DFT results

(01-12)-oriented RhF3 surface (#167), outermost layer a half layer of F, subsurface F and Rh; r²SCAN; surface energy 1.1 J/m²
SnGeO4 (Cmmm), F on O's site, site 4i at 0 0.32 0, in the growth that favours it most; r2SCAN with HSE06 band edges; formation energy with Fermi level in mid gap -1.01 eV
(100)-oriented Sr2MgBiSb surface (#36), outermost layer Sr2MgBiSb, subsurface Sr2MgBiSb, from the bulk band edges; HSE06; electron affinity 2.8 eV
Mg3MoO6 (#146), neutral Mo monovacancy, in the molybdenum-rich limit; r²SCAN; formation energy 14.9 eV
melilite-type Sr2ZnGe2OS6, Ge–Zn exchange defect, charge: 0; r²SCAN; energy to exchange two nearby atoms 1.65 eV
NaDySe2 (R-3m), (10-14) surface, ending in NaDySe2 over NaDySe2, from the bulk band edges; HSE06 (remark: 4f levels left out); ionization energy 5.5 eV
LiAg2PS4 (#121), F replacing S, Δμ at the growth limit of lowest defect ΔHf; r2SCAN with HSE06 band edges; formation energy with Fermi level at valence band top (charge +1) 0.68 eV; formation energy with Fermi level at valence band top (charge 0) 2.23 eV; formation energy with Fermi level at valence band top (charge -1) 3.20 eV
HfSnSi2O7 (#5), Al replacing Hf; r2SCAN with HSE06 band edges; unpaired electrons (charge +1) 0.00; unpaired electrons (charge 0) 1; unpaired electrons (charge -1) 0.00